Simulation summary

rev-vdW-DF2 predicts that the reaction MoO2Cl2* + SiCl3* → MoO2Cl* + SiCl4* on Mo/Si-terminated tetragonal MoSi2(110) has a Mo-Cl separation at the saddle point for the dissociating bond of 3.67 Å, a transition-state Cl–Si distance for the bond being formed of 3.26 Å, an imaginary frequency of the transition state (magnitude, rigid slab) of 46 cm-1, a net QTAIM charge on the adsorbate in the transition state of -1.86 e and a ΔZPE‡ (forward) of -0.01 eV. rev-vdW-DF2 gives the reaction MoOCl3* + Al* → MoOCl2* + AlCl* on Mo(110) (remark: the saddle is mainly another motion than the bond's breaking; further bonds break past the saddle) a Mo-Cl separation at the saddle point for the dissociating bond of 2.56 Å, a transition-state Cl–Al distance for the bond being formed of 3.08 Å, an imaginary frequency of the transition state (magnitude, rigid slab) of 83 cm-1, a net QTAIM charge on the adsorbate in the transition state of -1.66 e and a ΔZPE‡ (forward) of -0.02 eV. rev-vdW-DF2 predicts that MoONCl₂* → MoONCl* + Cl* on the Mo/N-terminated β-Mo₂N(001) surface has a Mo-Cl separation at the saddle point for the dissociating bond of 3.25 Å, an imaginary frequency of the transition state (magnitude, rigid slab) of 75 cm-1, a net QTAIM charge on the adsorbate in the transition state of -1.74 e and a ΔZPE‡ (forward) of -0.01 eV.